Compound; Symmetry; Case; Functional; Remark; Result
CuSn2Sb; R3m; -; DFT (r2SCAN); doubtful; Fermi velocity averaged over the Fermi surface 8.941 10⁵ m/s
BaPdP2; Cmcm; -; PET-MAD-S 1.6 (machine-learned potential); -; ΔH_f -0.9 eV per atom
KYPo2; P6_3/mmc; -; DFT (r2SCAN); -; "mass per unit volume 5.902 g/cc; mean nearest-neighbor separation 3.292 Å; a 4.584 Å; c lattice constant 16.89 Å; mean Y-site bond distance (CN = 6) 3.190 Å"
Cu2InBSe4; I-4; -; hybrid DFT (HSE06); -; average volume per atom 21 Å3/atom
Be2MgCdSe4; I-4; -; DFT-PBEsol; -; computed band-gap energy 2.3 eV
Bi2O2Te; I4/mmm; +1.6% biaxial strain in the (110) plane; MACE-MPA-0 (machine-learned potential); -; average volume per atom 21 Å3/atom
LaPd2Pt2Ag; Imm2; at the lattice parameters of SrPd2Pt2Ag; MS-B86bl; -; density of states N(E) averaged over approximately E_F ± 0.2 eV 0.740 states/eV per atom
HfTi3CN3; Pm-3m; -; HSE03; -; computed band-gap energy 0.0 eV
Ca3Zn5O8; P3m1; -; G0W0+BSE; -; RI at 589 nm (incl. excitons) 2.025
Mn3Ge; P6_3/mmc; -; DFT-PBEsol; -; ΔH_f -0.1 eV per atom
Hf4SnPbAs6; I-42m; -; DFT-PBEsol; -; "mass per unit volume 10.33 g/cc; mean nearest-neighbor separation 2.751 Å; a 5.408 Å; c lattice constant 16.37 Å; mean Sn-site bond distance (CN = 8) 2.846 Å"
ZrPbTe; P4/nmm; at the lattice parameters of ZrGeTe; DFT (LDA); -; density of states N(E) averaged over approximately E_F ± 0.2 eV 0.309 states/eV per atom